r2SCAN+rVV10 run on BaAg2Cs2Cl6 in C2/m, No. 12 finished: Cl 3p orbital occupancy per atom = 5.7, mean energy of the filled chlorine 3p states measured from the valence band edge = -1.98 eV
DFT (r2SCAN) run on Ti2Fe2Ir2ZnAl in P-4m2 finished: Ti 3d orbital occupancy per atom = 2.9, DOS-weighted average of E − EF over occupied Ti 3d states = -2.47 eV, Fe 3d orbital occupancy per atom = 6.9, DOS-weighted average of E − EF over occupied Fe 3d states = -1.73 eV, Ir 5d orbital occupancy per atom = 8.1, DOS-weighted average of E − EF over occupied Ir 5d states = -3.38 eV